NiGeO₃(112̄0) surface in R3̄, rhombohedral, slab thickness = 4.9 Å
functional: HSE03
calculated band gap Eg: 2.87 eV

AlSCl, neutral Cl antisite on the S site (Cl_S) in a sheet, cell size N_atoms = 36
functional: PBEsol
remark: doubtful
M_tot per cell: 0.500 μB
maximum local spin moment: 0.010 μB

Ni₂CuSn₄(101̄1) surface in R3̄m, rhombohedral, slab thickness = 10.7 Å
functional: HSE06
remark: doubtful: it includes the strain energy of another functional's geometry
E_surf: 0.89 J/m²

δ3-molybdenum mononitride, Mo-site Re (Re_Mo) (site 1 of 2), 1 out of 16
functional: WC
remark: doubtful: it includes the strain energy of another functional's geometry
substitution energy: 1.43 eV